GeSi$_5$C$_6$ in P3m1, lattice parameters set to SnSi$_5$C$_6$ values
functional: ωB97X
calculated lowest direct bandgap: 9.182 eV

CaCsCO$_3$F in P$\bar{6}$m2
functional: mBJ
electron effective mass m*: 1.57 mₑ

AlGa$_2$NP$_2$ in I$\bar{4}$m2
functional: DFT (PBEsol)
electron effective mass m*: 0.15 mₑ

TaWMo4 in P-3m1
functional: PET-OMat-S (machine-learned potential)
VRH shear modulus G: 106.2 GPa
VRH-averaged elastic modulus E: 279.0 GPa
elastic tensor component C$_{11}$: 384.4 GPa
elastic tensor component C$_{12}$: 174.4 GPa
elastic tensor component C$_{13}$: 189.3 GPa
elastic tensor component C$_{33}$: 368.1 GPa

AlCuW$_2$ in Pmmm
functional: BEEF-vdW
remark: doubtful
average band velocity magnitude at E$_F$: 4.246 10⁵ m/s

BaRuAs in P4/nmm
functional: PET-OMat-S (machine-learned potential)
remark: without LO-TO splitting
top zone-centre optical mode: 255 cm^-1

PbCl$_4$ in C2/c, pressure: 3 GPa
functional: rev-vdW-DF2
calculated lowest direct bandgap: 1.095 eV

Al$_5$PtTi in P4/mmm
functional: SG4
volume per atom: 16 Å^3/atom

GaRhFeZr in F$\bar{4}$3m, under biaxial strain of -0.75% in the (001) plane
functional: DFT (PBEsol)
near-Fermi-level density of states (DOS, window half-width ≈ 0.2 eV): 0.160 states/eV per atom
average band velocity magnitude at E$_F$: 2.869 10⁵ m/s
E$_{strain}$: 1.641 meV per atom
mean biaxial stress (tension positive): -2.443 GPa

Ag2SeI4 in I4/m
functional: r2SCAN+D3(BJ)-ATM
remark: without LO-TO splitting
top zone-centre optical mode: 142 cm^-1

Zn$_2$GeSiP$_4$ in I$\bar{4}$
functional: DFT (PBEsol)
remark: doubtful
mean clamped-ion dielectric constant: 11.54
directionally averaged long-wavelength refractive index: 3.398

KGaO2 in P63/mmc
functional: AM05
mean clamped-ion dielectric constant: 3.713
directionally averaged long-wavelength refractive index: 1.927
birefringence (n$_e$ − n$_o$): -0.092

RbAsTe2 in R3m
functional: DFT (PBEsol)
Debye temperature (elastic): 189.5 K

Ga$_2$S$_3$ in Cm
functional: r2SCAN meta-GGA
ΔE$_f$: -0.8 eV per atom
measured: Ga2S3 (Cc): formation enthalpy = -1.07 eV/atom (298 K)

AgIn2NiBiSb in C2
functional: BEEF-vdW
calculated bandgap: 0.0 eV

trigonal ordered In0.5Ga0.25Al0.25P in P3m1, No. 156
functional: PBEsol+SOC
volume per atom: 23 Å^3/atom

NaLuRuH6 in F-43m, +2.25% shear strain between [110] and [001]
functional: r2SCAN meta-GGA
remark: without LO-TO splitting
top zone-centre optical mode: 1918 cm^-1

SnGaNi in F$\bar{4}$3m
functional: rev-vdW-DF2
near-Fermi-level density of states (DOS, window half-width ≈ 0.2 eV): 0.380 states/eV per atom
average band velocity magnitude at E$_F$: 8.795 10⁵ m/s

CdI2-type SiS2 in P-3m1, +2.4% shear strain between [11-20] and [0001]
functional: optB88-vdW
E$_{strain}$: 0.364 meV per atom
τ$_{shear}$: 0.253 GPa

Nb3Ir in Pm-3n
functional: DFT-LDA
near-Fermi-level density of states (DOS, window half-width ≈ 0.2 eV): 0.707 states/eV per atom

Sn$_2$Pt$_3$Sr in P6/mmm
functional: DFT (PBEsol)
bulk elastic modulus: 117 GPa

AlGaCu$_4$TiSc in P4/mmm
functional: PET-OMAD-S (machine-learned potential)
bulk elastic modulus: 118 GPa

NaLiZrSe3 in C2/m, +1.6% biaxial strain in the (001) plane
functional: r2SCAN meta-GGA
calculated lowest direct bandgap: 1.746 eV

TiZrSe$_4$ in P2/m
functional: rVV10
near-Fermi-level density of states (DOS, window half-width ≈ 0.2 eV): 0.213 states/eV per atom